DFT results

compound; method; remark; result
NiAl(110) on K-ended KMgF3(001) (cubic perovskite structure); r2SCAN+rVV10; the interface didn't stay intact; spacing 2.37 Å
ScPd2Ga/diamond(001) contact; r2SCAN with HSE06 band edges; this method failed its lab check; "electron barrier 4.19 eV; hole barrier 1.11 eV"
MgF2(101) (rutile type) covered by Pt3Sn(111); r2SCAN+rVV10 with HSE06 band edges; -; electron barrier 3.72 eV
P4/mmm MnAl(201) on Pm-3m CsPbF3(110); r2SCAN+rVV10; this method failed a lab check: work of separation; work of separation 0.84 J/m²